DFT results

We ran LAK on r2SCAN geometries on an O atom (bonded to 1 In, 1 Ga and 2 Zn; 3.62 Å from the defect) at an O vacancy (charge +2; the missing O was bonded to 1 In, 1 Ga and 1 Zn; nearest metals Zn at 2.3 Å, In at 2.6 Å, Ga at 2.7 Å, Zn at 3.2 Å and In at 3.4 Å) in InGaZnO4 (amorphous) (remark: such values missed their lab check; a learned potential made the glass) and found that its oxygen-17 quadrupolar coupling C_Q is 2.81 MHz.